First-principles data

CsNaLiLaI₆ (R3) / r2SCAN meta-GGA / mean electronic relative permittivity: 3.376 / long-wavelength refractive index (mean over directions): 1.837 / birefringence (extraordinary less ordinary index): -0.025
BaSrTi₂N₄ (I-4) / r2SCAN meta-GGA / mean electronic relative permittivity: 6.657 / long-wavelength refractive index (mean over directions): 2.580 / birefringence (extraordinary less ordinary index): -0.113
Be₂Si₂Bi₃Sb (C2) / r2SCAN meta-GGA (remark: doubtful) / mean electronic relative permittivity: 15.53 / long-wavelength refractive index (mean over directions): 3.940
CsMg₃ZnPAs₂ (Pmm2) / DFT (PBEsol) (remark: doubtful) / mean electronic relative permittivity: 8.312 / long-wavelength refractive index (mean over directions): 2.883
KRbAl2O4 (I-4) / r2SCAN+D3(BJ) / mean electronic relative permittivity: 2.653 / long-wavelength refractive index (mean over directions): 1.629 / birefringence (extraordinary less ordinary index): -0.008
Na₂AcYTe₄ (P2/m) / DFT (PBEsol) / mean electronic relative permittivity: 7.295 / long-wavelength refractive index (mean over directions): 2.701
RbTaF₆ (Fm-3m) / DFT (PBEsol) / mean electronic relative permittivity: 1.722 / long-wavelength refractive index (mean over directions): 1.312 / birefringence (extraordinary less ordinary index): 0.000 / lowest optical phonon at the zone centre (negative if imaginary): 20.00 cm⁻¹
Ba2Sc2Ag2SeS5 (Cm) / r2SCAN meta-GGA (remark: doubtful) / mean electronic relative permittivity: 6.895 / long-wavelength refractive index (mean over directions): 2.626
Sr4TiSnO8 (C2/m) / r2SCAN+D3(BJ)-ATM / mean electronic relative permittivity: 4.003 / long-wavelength refractive index (mean over directions): 2.001
CdPbTe2 (R3m) / DFT (PBEsol) (remark: doubtful) / mean electronic relative permittivity: 9.594 / long-wavelength refractive index (mean over directions): 3.098
cubic perovskite KTaO₃ / DFT (PBEsol) / mean electronic relative permittivity: 5.457 / long-wavelength refractive index (mean over directions): 2.336 / birefringence (extraordinary less ordinary index): 0.000 [expt.: electronic permittivity 4.592, refractive index 2.229 (single crystal, at 633 nm)]
Li₂SrBr₄ (C2/m) / r2SCAN+D3(BJ)-ATM / mean electronic relative permittivity: 2.763 / long-wavelength refractive index (mean over directions): 1.662
SiO₂ (C2/m) / r2SCAN+D3(BJ) / mean electronic relative permittivity: 3.153 / long-wavelength refractive index (mean over directions): 1.776 [expt.: SiO2 (amorphous): electronic permittivity 2.25; SiO2 (quartz): refractive index 1.544 (at 589 nm, uniaxial crystal)]
PbLaAuSeTe₂ (Cmcm) / DFT (PBEsol) (remark: doubtful) / mean electronic relative permittivity: 17.56 / long-wavelength refractive index (mean over directions): 4.190
CsNa₄H₅ (C2/m) / SOGGA / mean electronic relative permittivity: 3.302 / long-wavelength refractive index (mean over directions): 1.817
Ca₃Zn₃BiSb₂H₃ (R3) / PBEsol+U / mean electronic relative permittivity: 12.84 / long-wavelength refractive index (mean over directions): 3.583
NaBaAgSnTe₄ (I-4) / r2SCAN meta-GGA (remark: doubtful) / mean electronic relative permittivity: 7.444 / long-wavelength refractive index (mean over directions): 2.728
Sr₂GeS₄ (P2₁/m) / r2SCAN+D3(BJ) / mean electronic relative permittivity: 4.548 / long-wavelength refractive index (mean over directions): 2.133
MgY₂SiO₆ (I4/m), in the unit cell of MgLa₂SiO₆ / r2SCAN+D3(BJ)-ATM / mean electronic relative permittivity: 4.019 / long-wavelength refractive index (mean over directions): 2.005 / birefringence (extraordinary less ordinary index): 0.100
CaSe (F-43m) / r2SCAN meta-GGA / mean electronic relative permittivity: 3.642 / long-wavelength refractive index (mean over directions): 1.908 / birefringence (extraordinary less ordinary index): 0.000 [expt.: CaSe (Fm-3m): refractive index 2.245 (at 656 nm); CaSe (rock-salt, Fm-3m): electronic permittivity 5.1]
Sr₂P₂O₇ (C2/m) / DFT-LDA / mean electronic relative permittivity: 2.717 / long-wavelength refractive index (mean over directions): 1.648
CaCdF4 (I41/amd) / AK13 / mean electronic relative permittivity: 2.221 / long-wavelength refractive index (mean over directions): 1.490 / birefringence (extraordinary less ordinary index): 0.001
Cs₄Cd₂SeS₃ (Cm) / DFT (PBEsol) / mean electronic relative permittivity: 4.290 / long-wavelength refractive index (mean over directions): 2.071
KInSiGeO6 (C2) / AK13 / mean electronic relative permittivity: 2.871 / long-wavelength refractive index (mean over directions): 1.694
TlHBr (Immm) / DFT-LDA / mean electronic relative permittivity: 4.153 / long-wavelength refractive index (mean over directions): 2.038
AgCuScAlS4 (I-4) / DFT (PBEsol) / mean electronic relative permittivity: 7.343 / long-wavelength refractive index (mean over directions): 2.710
AgCNS (C2/c) / r2SCAN meta-GGA (remark: doubtful: it relaxed to a cell whose proportions differ from the given one's by over 8%) / mean electronic relative permittivity: 4.404 / long-wavelength refractive index (mean over directions): 2.099
FrTlInCl₃ (Cmmm) / r2SCAN meta-GGA / mean electronic relative permittivity: 3.446 / long-wavelength refractive index (mean over directions): 1.856
Ge₂N₂O (Cc) / r2SCAN+D3(BJ)-ATM / mean electronic relative permittivity: 3.991 / long-wavelength refractive index (mean over directions): 1.998 [expt.: Ge2N2O (phase not stated): refractive index 1.8 (film, GeO2 layer nitrided by long ammonia anneal)]
Sr₄SnTe₅ (I4/mmm), -0.75% [001] uniaxial strain / r2SCAN meta-GGA (remark: doubtful) / mean electronic relative permittivity: 9.018 / long-wavelength refractive index (mean over directions): 3.003
Ag4Zn2Si2Se3S5 (P1) / r2SCAN meta-GGA / mean electronic relative permittivity: 6.178 / long-wavelength refractive index (mean over directions): 2.486
HgBe3S2Se2 (Cmm2) / DFT (PBEsol) / mean electronic relative permittivity: 7.041 / long-wavelength refractive index (mean over directions): 2.653